First-principles data

LaCu2Ga3 (P6/mmm); r²SCAN; average Bader volume of La: 21.9 Å³; average Bader volume of Cu: 14.7 Å³; average Bader volume of Ga: 17.5 Å³
Pd4Se (P-42_1c); r²SCAN; average Bader volume of Pd: 16.2 Å³; average Bader volume of Se: 14.4 Å³
MnIn(BF4)F2 (C2); r²SCAN+U; average Bader volume of Mn: 11.7 Å³; average Bader volume of In: 37.0 Å³; average Bader volume of B: 1.0 Å³; average Bader volume of F: 16.7 Å³
Cr2RuC (R3m); r²SCAN; average Bader volume of Cr: 8.8 Å³; average Bader volume of Ru: 16.3 Å³; average Bader volume of C: 8.9 Å³
RuSbP (P2_1/c); r²SCAN; average Bader volume of Ru: 16.6 Å³; average Bader volume of Sb: 22.2 Å³; average Bader volume of P: 17.2 Å³
CuGaRhS4 (P4122); r²SCAN; average Bader volume of Cu: 13.7 Å³; average Bader volume of Ga: 10.2 Å³; average Bader volume of Rh: 13.6 Å³; average Bader volume of S: 21.0 Å³
SrBi2F8 (C2/m); r²SCAN; average Bader volume of Sr: 16.9 Å³; average Bader volume of Bi: 15.9 Å³; average Bader volume of F: 13.6 Å³
Ta6FeAl (Pm-3); r²SCAN; average Bader volume of Ta: 17.7 Å³; average Bader volume of Fe: 15.7 Å³; average Bader volume of Al: 13.4 Å³
NbCoZn2 (F-43m); r²SCAN; average Bader volume of Nb: 14.4 Å³; average Bader volume of Co: 14.3 Å³; average Bader volume of Zn: 12.9 Å³
Cs3InBi2 (Ibam); r²SCAN+rVV10; average Bader volume of Cs: 44.2 Å³; average Bader volume of In: 27.7 Å³; average Bader volume of Bi: 60.1 Å³
Ba2Ag15Ga2 (R-3m); r²SCAN; average Bader volume of Ba: 26.2 Å³; average Bader volume of Ag: 20.1 Å³; average Bader volume of Ga: 19.3 Å³
BaSiP2 (I-42d); r²SCAN+rVV10; average Bader volume of Ba: 26.6 Å³; average Bader volume of Si: 9.9 Å³; average Bader volume of P: 30.5 Å³
Ba2SiS (Cmcm); r²SCAN+rVV10; average Bader volume of Ba: 29.7 Å³; average Bader volume of Si: 33.7 Å³; average Bader volume of S: 37.1 Å³
BiMnIn2Se6 (C2/c); r²SCAN+rVV10; average Bader volume of Bi: 23.8 Å³; average Bader volume of Mn: 11.6 Å³; average Bader volume of In: 21.3 Å³; average Bader volume of Se: 32.2 Å³
PON9 (P21/c); r²SCAN+rVV10; average Bader volume of P: 3.5 Å³; average Bader volume of O: 18.5 Å³; average Bader volume of N: 13.8 Å³
Zr3Rh2PdZnIn2 (Amm2); r²SCAN; average Bader volume of Zr: 14.6 Å³; average Bader volume of Rh: 22.9 Å³; average Bader volume of Pd: 20.2 Å³; average Bader volume of Zn: 15.0 Å³; average Bader volume of In: 20.2 Å³
C12H38CuN16O12 (P-1); r²SCAN+rVV10; average Bader volume of Cu: 10.8 Å³; average Bader volume of C: 7.0 Å³; average Bader volume of O: 15.3 Å³; average Bader volume of N: 14.4 Å³; average Bader volume of H: 3.6 Å³
CaPt2As2 (P4/nmm); r²SCAN; average Bader volume of Ca: 13.8 Å³; average Bader volume of Pt: 22.8 Å³; average Bader volume of As: 18.4 Å³
BaAlGe (P6_3/mmc); r²SCAN; average Bader volume of Ba: 29.7 Å³; average Bader volume of Al: 16.9 Å³; average Bader volume of Ge: 38.8 Å³
strontium pyroborate (P2_1/c); r²SCAN; average Bader volume of Sr: 17.2 Å³; average Bader volume of B: 1.7 Å³; average Bader volume of O: 17.0 Å³
ScCu4Si2 (R-3m); r²SCAN; average Bader volume of Sc: 11.2 Å³; average Bader volume of Cu: 12.8 Å³; average Bader volume of Si: 17.3 Å³
Ga3BN4 (Cm); r²SCAN; average Bader volume of Ga: 8.8 Å³; average Bader volume of B: 2.4 Å³; average Bader volume of N: 12.6 Å³
Sc2PdAl (P4/mmm); r²SCAN; average Bader volume of Sc: 11.6 Å³; average Bader volume of Pd: 27.1 Å³; average Bader volume of Al: 24.2 Å³
iron vanadate (Pnc2); r²SCAN+U; average Bader volume of Fe: 7.6 Å³; average Bader volume of V: 6.4 Å³; average Bader volume of O: 11.6 Å³